DFT results

We ran DFT-HSE06 on a (100)-oriented W$_4$Mo surface (I4/m, no. 87) (7.0 Å film) and found that its work function φ is 4.27 eV.
When a (10-10) film of Mg$_3$Y$_3$Zn$_2$Al (about 13 Å thick (on the ordered crystal's own axes)) is calculated with HISS (remark: doubtful: the cells may differ in a second way, such as a distortion that only some of them made, so their differences needn't come from the stated change), the work function φ is 3.19 eV.
We ran vdW-DF-cx on a (110)-oriented La$_3$IrAu surface (Cmcm, no. 63) (11.9 Å film) and found that its work function φ is 2.13 eV.
When a (10-10)-oriented Sc$_2$SiTe surface (R-3m, no. 166) (3.4 Å film) is calculated with r²SCAN+SOC, the work function φ is 4.23 eV.